At the r²SCAN on PBEsol geometries level, Ru randomly substituted for Ta in Ta [Im-3m] (c = 6.0/100 per lattice site) shows a density of states at the Fermi level of 1.1 states/(eV atom).